DFT (PBEsol) run on CrCsF4 in No. 189 finished: magnetization M = 0.50 μ_B/atom
DFT (LDA) run on PtNi in No. 166 finished: magnetization M = 0.46 μ_B/atom [expt.: PtNi (disordered, Fm-3m): saturation moment per atom 0.25 μB (disordered, vibrating sample magnetometer)]
DFT (r2SCAN) run on SnMn3(0001) slab in No. 194, 4.3 Å thin film finished: magnetization M = 2.95 μ_B/atom
DFT (PBE) run on NiPt2(0001) slab in No. 164, 12.9 Å thin film finished: magnetization M = 0.52 μ_B/atom
DFT (LDA) run on Ni2Pt3Co(110) slab in No. 123, 5.7 Å thin film finished: magnetization M = 0.68 μ_B/atom
DFT (LDA) run on Fe3Mn3HfSi6 in No. 3 (remark: not the ground state) finished: magnetization M = 0.57 μ_B/atom
PBE+D3(BJ) run on SnVS3Se in No. 8 finished: magnetization M = 0.12 μ_B/atom
WC run on VO2, (100) thin film, thickness t ≈ 11 Å finished: magnetization M = 0.33 μ_B/atom
WC run on beta-Co(111) slab, 10.0 Å thin film finished: magnetization M = 1.68 μ_B/atom
DFT (PBE) run on NiCu in Pm-3m, (110) surface, 6.0 Å film finished: magnetization M = 0.18 μ_B/atom
DFT (PBE) run on L10 FeNi(101) slab, 12.3 Å thin film finished: magnetization M = 1.68 μ_B/atom
DFT (PBEsol) run on Ru2CeSi2(100) slab in No. 139, 6.2 Å thin film finished: magnetization M = 0.04 μ_B/atom